First-principles data

Calculations on Cl on O's site in amorphous InGaZnO4 (at an O site originally bonded to Zn at 1.97 Å, Ga at 2.01 Å, In at 2.11 Å, In at 2.54 Å) with HSE (remark: a learned potential made the glass; not checked against measurements; one site in one model) yield a reaction energy for filling the oxygen vacancy with ½Cl2 (charge state 0 → +1, Fermi level at the CBM, negative if favorable) of -1.80 eV and a reaction energy for filling the oxygen vacancy with ½Cl2 (charge state +2 → +1, Fermi level at the CBM, negative if favorable) of -2.25 eV.

With HISS, we obtain for fluorine incorporated in place of oxygen in an amorphous oxide of In, Ga and Zn in the atomic ratio 1:4:1 (O site, first coordination shell in the undefected structure: 2 Ga (1.82, 1.83 Å) + 1 Zn (2.02 Å)) (remark: a learned potential made the glass; not checked against measurements; one site in one model) a reaction energy for filling the oxygen vacancy with ½F2 (charge state 0 → +1, Fermi level at the CBM, negative if favorable) of -3.72 eV and a reaction energy for filling the oxygen vacancy with ½F2 (charge state +2 → +1, Fermi level at the CBM, negative if favorable) of -5.75 eV.

Calculations on substitutional F on the O site in amorphous In-Zn-O (In:Zn = 5:1) (O site, first coordination shell in the undefected structure: 2 Zn (1.87, 1.91 Å) + 1 In (2.03 Å)) with DD-PBE0 (remark: a learned potential made the glass; not checked against measurements; one site in one model) yield a reaction energy for filling the oxygen vacancy with ½F2 (charge state 0 → +1, Fermi level at the CBM, negative if favorable) of -4.46 eV and a reaction energy for filling the oxygen vacancy with ½F2 (charge state +2 → +1, Fermi level at the CBM, negative if favorable) of -4.65 eV.

Calculations on fluorine incorporated in place of oxygen in an amorphous oxide of In, Ga and Zn in the atomic ratio 2:1:1 (first shell of the O site before the defect is introduced: Zn at 1.94 Å, In at 2.12, 2.14 and 2.19 Å) with r²SCAN (remark: a learned potential made the glass; not checked against measurements; one site in one model) yield a reaction energy for filling the oxygen vacancy with ½F2 (charge state 0 → +1, Fermi level at the CBM, negative if favorable) of -4.78 eV and a reaction energy for filling the oxygen vacancy with ½F2 (charge state +2 → +1, Fermi level at the CBM, negative if favorable) of -4.66 eV.

Calculations on substitutional N on the O site in amorphous In-Zn-O (In:Zn = 1:5) (O site, first shell in the undefected cell: 2 Zn at 2.00, 2.11 Å + 2 In at 2.15, 2.21 Å) with HSE06 (relaxed in HSE06) (remark: a learned potential made the glass; not checked against measurements, and a related check on crystals missed; one site in one model) yield a reaction energy for filling the oxygen vacancy with ½N2 (charge state 0 → -1, Fermi level at the CBM, negative if favorable) of 1.12 eV and a reaction energy for filling the oxygen vacancy with ½N2 (charge state +2 → -1, Fermi level at the CBM, negative if favorable) of 1.48 eV.

With r²SCAN, we obtain for nitrogen incorporated in place of oxygen in an amorphous oxide of In, Ga and Zn in the atomic ratio 10:1:1 (on the site of a host O formerly bound to In (2.15 Å), In (2.15 Å), In (2.21 Å) and In (2.21 Å)) (remark: a learned potential made the glass; not checked against measurements, and a related check on crystals missed; one site in one model) a reaction energy for filling the oxygen vacancy with ½N2 (charge state 0 → -1, Fermi level at the CBM, negative if favorable) of 0.16 eV and a reaction energy for filling the oxygen vacancy with ½N2 (charge state +2 → -1, Fermi level at the CBM, negative if favorable) of 0.25 eV.

Calculations on substitutional N on the O site in amorphous In-Zn-O (In:Zn = 2:1) (site: O, original first shell: 3 In at 2.11/2.14/2.16 Å + 1 Zn at 2.39 Å) with HISS (remark: a learned potential made the glass; not checked against measurements, and a related check on crystals missed; one site in one model) yield a reaction energy for filling the oxygen vacancy with ½N2 (charge state 0 → -1, Fermi level at the CBM, negative if favorable) of 0.83 eV and a reaction energy for filling the oxygen vacancy with ½N2 (charge state +2 → -1, Fermi level at the CBM, negative if favorable) of 2.41 eV.

With r²SCAN, we obtain for fluorine incorporated in place of oxygen in an amorphous oxide of In, Ga and Zn in the atomic ratio 1:2:1 (at an O site with original Ga–O bond lengths of 1.88, 1.93 and 1.98 Å) (remark: a learned potential made the glass; not checked against measurements; one site in one model) a reaction energy for filling the oxygen vacancy with ½F2 (charge state 0 → +1, Fermi level at the CBM, negative if favorable) of -5.16 eV and a reaction energy for filling the oxygen vacancy with ½F2 (charge state +2 → +1, Fermi level at the CBM, negative if favorable) of -4.27 eV.

Calculations on substitutional F on the O site in amorphous In-Ga-O (In:Ga = 1:2) (mean across sites) with r²SCAN (remark: a learned potential made the glass; not checked against measurements) yield a reaction energy for filling the oxygen vacancy with ½F2 (charge state 0 → +1, Fermi level at the CBM, negative if favorable) of -4.60 eV and a reaction energy for filling the oxygen vacancy with ½F2 (charge state +2 → +1, Fermi level at the CBM, negative if favorable) of -4.59 eV.

Calculations on fluorine incorporated in place of oxygen in an amorphous oxide of In, Ga and Zn in the atomic ratio 3:2:1 (O site, first shell in the undefected cell: 2 Ga at 1.98, 2.11 Å + 2 In at 2.12, 2.19 Å) with HSE06 (relaxed in HSE06) (remark: a learned potential made the glass; not checked against measurements; one site in one model) yield a reaction energy for filling the oxygen vacancy with ½F2 (charge state 0 → +1, Fermi level at the CBM, negative if favorable) of -4.20 eV.

With HSE06 (relaxed in HSE06), we obtain for F on O's site in amorphous In-Zn oxide (In:Zn = 1:1) (at an O site originally bonded to Zn at 1.93 Å, In at 2.11 Å, In at 2.13 Å, In at 2.62 Å) (remark: a learned potential made the glass; not checked against measurements; one site in one model) a reaction energy for filling the oxygen vacancy with ½F2 (charge state 0 → +1, Fermi level at the CBM, negative if favorable) of -4.26 eV and a reaction energy for filling the oxygen vacancy with ½F2 (charge state +2 → +1, Fermi level at the CBM, negative if favorable) of -4.26 eV.

With HISS, we obtain for nitrogen incorporated in place of oxygen in an amorphous oxide of In, Ga and Zn in the atomic ratio 2:3:1 (O site, first coordination shell in the undefected structure: 2 Ga (1.84, 1.85 Å) + 1 In (2.16 Å)) (remark: a learned potential made the glass; not checked against measurements, and a related check on crystals missed; one site in one model) a reaction energy for filling the oxygen vacancy with ½N2 (charge state 0 → -1, Fermi level at the CBM, negative if favorable) of -1.11 eV and a reaction energy for filling the oxygen vacancy with ½N2 (charge state +2 → -1, Fermi level at the CBM, negative if favorable) of -2.13 eV.

Calculations on substitutional Cl on the O site in amorphous In-Ga-O (In:Ga = 3:1) (O site, first coordination shell in the undefected structure: 2 Ga (1.81, 1.99 Å) + 1 In (2.10 Å)) with DD-PBE0 (remark: a learned potential made the glass; not checked against measurements; one site in one model) yield a reaction energy for filling the oxygen vacancy with ½Cl2 (charge state 0 → +1, Fermi level at the CBM, negative if favorable) of -0.78 eV and a reaction energy for filling the oxygen vacancy with ½Cl2 (charge state +2 → +1, Fermi level at the CBM, negative if favorable) of -1.00 eV.

Calculations on fluorine incorporated in place of oxygen in an amorphous oxide of In, Ga and Zn in the atomic ratio 1:3:6 (original O-site coordination: Ga, Zn and In at 1.83, 2.04 and 2.13 Å, respectively) with HSE06 (relaxed in HSE06) (remark: a learned potential made the glass; not checked against measurements; one site in one model) yield a reaction energy for filling the oxygen vacancy with ½F2 (charge state 0 → +1, Fermi level at the CBM, negative if favorable) of -4.36 eV and a reaction energy for filling the oxygen vacancy with ½F2 (charge state +2 → +1, Fermi level at the CBM, negative if favorable) of -4.37 eV.

Calculations on chlorine incorporated in place of oxygen in an amorphous oxide of In, Ga and Zn in the atomic ratio 5:1:6 (at an O site with original In–O bond lengths of 2.14, 2.20 and 2.21 Å) with HSE06 (relaxed in HSE06) (remark: a learned potential made the glass; not checked against measurements; one site in one model) yield a reaction energy for filling the oxygen vacancy with ½Cl2 (charge state 0 → +1, Fermi level at the CBM, negative if favorable) of -1.63 eV and a reaction energy for filling the oxygen vacancy with ½Cl2 (charge state +2 → +1, Fermi level at the CBM, negative if favorable) of -1.37 eV.

With HSE06 (relaxed in HSE06), we obtain for chlorine incorporated in place of oxygen in an amorphous oxide of In, Ga and Zn in the atomic ratio 1:1:4 (threefold O site in the pristine host, with Ga at 1.82 Å and Zn at 1.90 and 1.94 Å) (remark: a learned potential made the glass; not checked against measurements; one site in one model) a reaction energy for filling the oxygen vacancy with ½Cl2 (charge state 0 → +1, Fermi level at the CBM, negative if favorable) of -1.91 eV and a reaction energy for filling the oxygen vacancy with ½Cl2 (charge state +2 → +1, Fermi level at the CBM, negative if favorable) of -2.62 eV.